Formula	Functional	Remark	Result
amorphous C35H50Si15 (1.948 g/cm3)	r²SCAN+rVV10	a learned potential made the glass	elastic modulus (E) 104 GPa; avg. bond length 1.798 Å; energy of formation -0.0339 eV atom⁻¹; hydrostatic stress (compression positive) 5.9 GPa
amorphous Ge8Se92 (at.%)	r²SCAN with HSE06's shift	a learned potential made the glass	n at 1550 nm 2.578
amorphous Ge37Sb32Te26Se5 (at.%)	r²SCAN with HSE06's shift	a learned potential made the glass	n at 1550 nm 5.309
amorphous Si0.56B0.44O1.25N0.35	DFT (r2SCAN)	a learned potential made the glass	ε(0) 4.03
amorphous SiO2–K2O (82.4 mol% SiO2, 17.6 mol% K2O)	r²SCAN+rVV10	a learned potential made the glass	gravimetric density 2.267 g cm⁻³; elastic modulus (E) 41.1 GPa; average cation coordination number 4.83; avg. bond length 2.169 Å; energy of formation -2.84 eV atom⁻¹
amorphous La2O3–HfO2–PbO–SiO2 (28.2 mol% La2O3, 32.1 mol% HfO2, 25.6 mol% PbO, 14.1 mol% SiO2)	r²SCAN+rVV10	a learned potential made the glass	gravimetric density 7.097 g cm⁻³; elastic modulus (E) 75.5 GPa; average cation coordination number 5.79; avg. bond length 2.306 Å; energy of formation -3.26 eV atom⁻¹
amorphous HfO1.22N0.52	DFT (r2SCAN)	a learned potential made the glass	ε(0) 21.4
amorphous Si49C33N18 (2.359 g/cm3)	DFT (r2SCAN)	a learned potential made the glass	ε(0) 10.6
amorphous Ga12Ge20Te43S25 (at.%)	r²SCAN with HSE06's shift	a learned potential made the glass	n at 1550 nm 3.547
amorphous Si0.69Ca0.31O0.76N0.62	r²SCAN with HSE06's shift	a learned potential made the glass	calculated Tauc gap 5.14 eV; n at 633 nm 1.812
amorphous Ge43Si15Sb7S35 (at.%)	r²SCAN with HSE06's shift	a learned potential made the glass; this method failed a lab check: Tauc gap, between like materials	calculated Tauc gap 0.923 eV
amorphous Si0.5Y0.38Al0.12O1.38N0.24	r²SCAN with HSE06's shift	a learned potential made the glass	calculated Tauc gap 5.13 eV; n at 633 nm 1.809
amorphous La2O3–HfO2–ZrO2 (22 mol% La2O3, 42.7 mol% HfO2, 35.4 mol% ZrO2)	r²SCAN+rVV10	a learned potential made the glass	gravimetric density 7.061 g cm⁻³; elastic modulus (E) 119 GPa; average cation coordination number 6.56; avg. bond length 2.265 Å; energy of formation -3.75 eV atom⁻¹
amorphous SiO2–La2O3 (88.9 mol% SiO2, 11.1 mol% La2O3)	a learned potential	-	specific mass 3.035 g cm⁻³; number density of atoms 65.72 atoms/nm³; average cation coordination number 4.521
amorphous La2O3–ZrO2–HfO2 (60 mol% La2O3, 32 mol% ZrO2, 8 mol% HfO2)	r²SCAN+rVV10	a learned potential made the glass	gravimetric density 6.317 g cm⁻³; elastic modulus (E) 95.8 GPa; average cation coordination number 6.58; avg. bond length 2.387 Å; energy of formation -3.72 eV atom⁻¹
amorphous SiO2–B2O3–CaO (49.4 mol% SiO2, 20.5 mol% B2O3, 30.1 mol% CaO)	r²SCAN+rVV10	a learned potential made the glass	avg. bond length 1.846 Å; energy of formation -2.93 eV atom⁻¹